{"formula": "ordered Hf₀.₂₅Zr₀.₂₅Ti₀.₅Se₂", "sg": "Pmm2", "xc": "CHGNet 0.3.0 (machine-learned potential)", "cell volume per atom [Å³ per atom]": 24.7}
{"formula": "TaHfN", "sg": "P4/nmm", "xc": "MACE-MPA-0 (machine-learned potential)", "cell volume per atom [Å³ per atom]": 14.5}